DFT results

| Formula | Case | Theory | Remark | Oxygen-17 quadrupolar coupling C_Q [MHz] |
|---|---|---|---|---|
| underdense amorphous InGaZnO₄ of density 4.75 g/cm³ | O atom (bonded to 2 In and 1 Ga; 3.64 Å from the defect) at an O vacancy holding one H (charge +1; as H on metal; the missing O was bonded to 3 In; nearest metals In at 2.2 Å, In at 2.2 Å, In at 3.0 Å, Zn at 3.2 Å and In at 3.7 Å) | LAK on r2SCAN geometries | such values missed their lab check; a learned potential made the glass; the sign means little, as η is near 1 | -3.53 |
| amorphous InGaZnO_x (In/Ga/Zn molar ratio 1/3/2) | O atom (bonded to 1 Ga and 2 Zn; 3.61 Å from the defect) at interstitial H (charge +1; as a hydroxyl; nearest metals Zn at 2.4 Å, Zn at 2.5 Å, Ga at 2.6 Å, Zn at 2.7 Å and In at 2.7 Å) | HSE06 on r2SCAN geometries | such values missed their lab check; a learned potential made the glass | 5.64 |
| amorphous InGaZnO_x (In/Ga/Zn molar ratio 4/2/3) | O atom (bonded to 1 In and 3 Zn at 1.89 to 2.13 Å), defect-free, quenched sample 3 | r2SCAN with semicore states | such values missed their lab check; a learned potential made the glass | -2.57 |
| amorphous In-Ga oxide (In:Ga = 1:1) | O atom (bonded to 2 In and 1 Ga; 2.56 Å from the defect) at interstitial H (charge -1; as H on metal; nearest metals In at 1.9 Å, In at 2.0 Å, Ga at 2.6 Å, In at 2.9 Å and Ga at 3.4 Å) | HSE06 on r2SCAN geometries | such values missed their lab check; a learned potential made the glass; usually not the lowest form at this charge; includes a lasting rearrangement of the glass | 5.80 |
| amorphous In-Ga-Zn oxide (In:Ga:Zn = 1:1:2) | O atom (bonded to 1 Ga and 2 Zn; 2.82 Å from the defect) at interstitial H (charge -1; as a hydroxyl; nearest metals Zn at 2.4 Å, Zn at 2.5 Å, In at 2.7 Å, Zn at 2.8 Å and Zn at 3.3 Å) | LAK on r2SCAN geometries | such values missed their lab check; a learned potential made the glass; metals trap two of the electrons, and in HSE06 such forms are almost never as stable as charge +1; includes a lasting rearrangement of the glass | 3.62 |